{"formula": "Sn2LaTaO6", "sg": "R-3, no. 148", "xc": "PBEsol", "direction-averaged hole mass m_h (harmonic mean) [m_0]": 0.666, "Hill-averaged shear modulus G_H [GPa]": 34.63, "Young's modulus (Voigt–Reuss–Hill average) [GPa]": 90.66, "elastic constant C11 [GPa]": 137.5, "elastic constant C12 [GPa]": 94.95}
{"formula": "CsCu2P", "sg": "I41/amd, no. 141", "case": "under 2 GPa pressure", "xc": "r2SCAN", "average electron effective mass [m_0]": 0.38}
{"formula": "RbCuWO4", "sg": "I-4, no. 82", "case": "-3% equibiaxial strain in (001)", "xc": "r2SCAN", "volume [Å³ per atom]": 18}
{"formula": "WIrCu4", "sg": "F-43m, no. 216", "xc": "LDA", "average DOS within approximately ±0.2 eV of the Fermi level [states/eV per atom]": 0.585, "Hill-averaged shear modulus G_H [GPa]": 121.0, "Young's modulus (Voigt–Reuss–Hill average) [GPa]": 318.1, "elastic constant C11 [GPa]": 457.1, "elastic constant C12 [GPa]": 199.3, "elastic constant C44 [GPa]": 116.1}